We ran PBE on K3S2O (space group P3) (-1.6% biaxial strain in the (0001) plane) and found that its unit cell dimension a is 8.123 angstrom, its unit-cell edge length c is 5.603 angstrom, its crystal density is 2.048 g/cc, its average nearest-neighbor distance is 2.297 angstrom, its shortest K–neighbor distance in the first coordination shell is 2.688 angstrom and its longest center-to-vertex distance in the K coordination polyhedron is 2.798 angstrom.
We ran r2SCAN on orthorhombic AlScYN3 (space group Amm2) (at 12 GPa) and found that its unit cell dimension a is 4.461 angstrom, its unit cell dimension b is 4.485 angstrom, its unit-cell edge length c is 13.54 angstrom, its crystal density is 4.975 g/cc, its average nearest-neighbor distance is 2.113 angstrom and its shortest Al–neighbor distance in the first coordination shell is 1.912 angstrom.
When trigonal B2NP (space group P-3m1) (at 1 GPa) is calculated with rVV10, the unit cell dimension a is 2.633 angstrom, the unit-cell edge length c is 14.31 angstrom, the crystal density is 2.576 g/cc, the average nearest-neighbor distance is 1.663 angstrom, the shortest N–neighbor distance in the first coordination shell is 1.520 angstrom and the longest center-to-vertex distance in the N coordination polyhedron is 1.520 angstrom.
We ran PBE+U on monoclinic V2Cu6O7 (space group P2_1/c) and found that its unit cell dimension a is 7.227 angstrom, its unit cell dimension b is 5.299 angstrom, its unit-cell edge length c is 10.82 angstrom and its β (conventional cell) is 114.7 deg.
We ran PBE on orthorhombic BC2N (space group Pmm2) (-1.5% biaxial strain parallel to (100)) and found that its unit cell dimension a is 2.545 angstrom, its unit cell dimension b is 2.528 angstrom, its unit-cell edge length c is 3.590 angstrom, its crystal density is 3.512 g/cc, its average nearest-neighbor distance is 1.543 angstrom and its shortest C–neighbor distance in the first coordination shell is 1.525 angstrom.
When rhombohedral ordered AgCl0.5Br0.5 (space group R-3m) is calculated with LDA, the unit cell dimension a is 3.884 angstrom, the unit-cell edge length c is 18.79 angstrom, the crystal density is 6.718 g/cc and the average nearest-neighbor distance is 2.715 angstrom.
When TaNb2CO2 (space group Cm) (+1.5% uniaxial strain along [010]) is calculated with PBE, the unit cell dimension a is 7.833 angstrom, the unit cell dimension b is 3.013 angstrom, the unit-cell edge length c is 5.924 angstrom, the crystal density is 9.908 g/cc, the average nearest-neighbor distance is 2.235 angstrom and the shortest C–neighbor distance in the first coordination shell is 2.219 angstrom.
When trigonal AuAg3I4 (space group P3m1) (-0.5% biaxial strain parallel to (0001)) is calculated with PBE+D3(BJ), the unit cell dimension a is 4.378 angstrom, the unit-cell edge length c is 14.69 angstrom, the crystal density is 7.000 g/cc, the average nearest-neighbor distance is 2.864 angstrom, the shortest Ag–neighbor distance in the first coordination shell is 2.865 angstrom and the longest center-to-vertex distance in the Ag coordination polyhedron is 2.957 angstrom.
When KMgScN2 (space group P-4m2) (at 3 GPa) is calculated with PBEsol, the unit cell dimension a is 3.849 angstrom, the unit-cell edge length c is 5.988 angstrom, the crystal density is 2.552 g/cc, the average nearest-neighbor distance is 2.259 angstrom and the average distance from the Sc site to its 4 nearest neighbors is 2.102 angstrom.
We ran r2SCAN on rhombohedral SnHfZnMgO6 (space group R3) and found that its unit cell dimension a is 5.248 angstrom, its unit-cell edge length c is 14.23 angstrom, its crystal density is 7.089 g/cc, its average nearest-neighbor distance is 2.014 angstrom, its shortest Mg–neighbor distance in the first coordination shell is 2.027 angstrom and its longest center-to-vertex distance in the Mg coordination polyhedron is 2.180 angstrom.
When spinel ZnIn2O4 (space group Fd-3m) (+1% uniaxial strain along [111]) is calculated with PBE, the unit cell dimension a is 9.068 angstrom, the crystal density is 6.397 g/cc, the average nearest-neighbor distance is 2.103 angstrom, the shortest O–neighbor distance in the first coordination shell is 2.058 angstrom, the longest center-to-vertex distance in the O coordination polyhedron is 2.212 angstrom and the average transverse strain is -0.277 %.
We ran PBE on Ba2ZrTiO6 (space group Amm2) (-2% biaxial strain in the (100) plane) and found that its unit cell dimension a is 8.251 angstrom, its unit cell dimension b is 5.799 angstrom, its unit-cell edge length c is 5.845 angstrom, its crystal density is 6.053 g/cc, its average nearest-neighbor distance is 2.132 angstrom and its shortest Ba–neighbor distance in the first coordination shell is 2.822 angstrom.
When CdHgTe2 (space group P3m1) (-1.2% uniaxial strain along [1-100]) is calculated with PBE, the unit cell dimension a is 4.656 angstrom, the unit-cell edge length c is 7.703 angstrom, the crystal density is 6.467 g/cc, the average nearest-neighbor distance is 2.865 angstrom, the shortest Te–neighbor distance in the first coordination shell is 2.861 angstrom and the longest center-to-vertex distance in the Te coordination polyhedron is 2.884 angstrom.
We ran PBEsol on rhombohedral AlScGaInO6 (space group R3) (+1% [0001] uniaxial strain) and found that its unit cell dimension a is 5.156 angstrom, its unit-cell edge length c is 13.89 angstrom, its crystal density is 5.492 g/cc, its average nearest-neighbor distance is 1.968 angstrom, its shortest Ga–neighbor distance in the first coordination shell is 1.966 angstrom and its longest center-to-vertex distance in the Ga coordination polyhedron is 2.120 angstrom.
When unstrained ZnO (P63mc) is measured, the density is 5.66 g/cm³ (300 K). When unstrained ZnO (zinc blende, F-43m) is measured, a = 4.463 Å. When cubic zinc(II) oxide (ZnO) (space group F-43m) (-1% biaxial strain parallel to (111)) is calculated with PBE, the unit cell dimension a is 4.594 angstrom, the crystal density is 5.575 g/cc, the average nearest-neighbor distance is 1.989 angstrom, the shortest O–neighbor distance in the first coordination shell is 1.989 angstrom, the longest center-to-vertex distance in the O coordination polyhedron is 1.992 angstrom and the (111) out-of-plane strain is 0.805 %.
We ran PBE on orthorhombic Pb4Zn4CoY2 (space group Pmm2) (+1% biaxial strain parallel to (010)) and found that its unit cell dimension a is 4.482 angstrom, its unit cell dimension b is 4.513 angstrom, its unit-cell edge length c is 12.32 angstrom, its crystal density is 8.842 g/cc, its average nearest-neighbor distance is 2.903 angstrom and its shortest Pb–neighbor distance in the first coordination shell is 2.711 angstrom.